MACE-MPA-0 (machine-learned potential) run on Ba3Sn2Te7 (I4/mmm), at 0.5 GPa finished: volume per atom = 37.9 Å3/atom
GGA-PBE run on MgCu2O4 (I41/a) finished: a = 5.443 Å, unit cell dimension c = 9.426 Å, mass density = 5.122 g/cm^3, average nearest-neighbor distance = 1.896 Å, shortest Mg nearest-neighbour distance = 2.203 Å, longest Mg bond length in the first coordination shell = 2.368 Å
GGA-PBEsol run on In2AlN3 (P3m1) finished: polycrystalline shear wave velocity = 3.269 km s⁻¹, Debye temperature (elastic) = 454.4 K
GGA-PBEsol run on Fe3Au3O8 (R32) finished: magnetization M = 0.57 μB/atom
GGA-PBEsol run on HfSiC2 (P63mc), at 2.5 GPa (remark: without LO-TO splitting) finished: highest phonon wavenumber at q = 0 (without LO–TO splitting) = 850 cm-1
HSE06@PBE run on GaS, nanosheet, on the lattice of GaSe finished: electron affinity χ = 4.09 eV
GGA-PBE run on HgZnSe2 (P3m1), at 1 GPa finished: a = 4.191 Å, unit cell dimension c = 6.968 Å, mass density = 6.642 g/cm^3, average nearest-neighbor distance = 2.530 Å, mean bond length between the Zn site and its 4 nearest neighbours = 2.513 Å
PBE+D3(BJ) run on TaNb3S8 (P2/m) finished: a = 5.755 Å, cell parameter along the b axis = 3.326 Å, unit cell dimension c = 12.05 Å, mass density = 5.225 g/cm^3, average nearest-neighbor distance = 2.464 Å, β angle of the conventional unit cell = 99.28 °
DFT-LDA run on gamma-Ni (remark: doubtful) finished: magnetization M = 0.55 μB/atom; vs experiment: saturation moment per atom = 0.61 μB (fcc)
HSE run on MgCdPI (P3m1), +1% biaxial strain in the (0001) plane finished: calculated minimum direct energy gap = 1.164 eV
r²SCAN run on Mg3ZnS4 (Cmmm) finished: volume per atom = 17.3 Å3/atom
HSE06@PBE run on rutile SnO2, +1.6% biaxial strain in the (001) plane, other dimensions held finished: calculated band gap = 2.40 eV; vs experiment: unstrained SnO2 (rutile, P42/mnm): band gap = 3.7 eV (0 K)
PET-OMAD-S (machine-learned potential) run on Ti3CN2 (P-3m1) finished: volume per atom = 9.5 Å3/atom
SCAN run on AgCuGa2Se4 (I-4) finished: calculated band gap = 0.47 eV
PBEsol+U run on KMgNiO6I (P312), +1.2% biaxial strain in the (0001) plane finished: magnetization M = 0.20 μB/atom
r²SCAN run on 2H-SiGe finished: ΔE (vs. Pmm2 phase) = 16.19 meV atom⁻¹